gaseous V(SiMe3)Cl3, name: trichloro(trimethylsilyl)vanadium by ωB97M-V//ωB97X-D3(BJ) -> V 3d share of the extra electron's orbital in the relaxed anion 84 %, Cl 3p share of the extra electron's orbital in the relaxed anion 14 %, root-mean-square radius of the extra electron's orbital in the relaxed anion 1.2 Å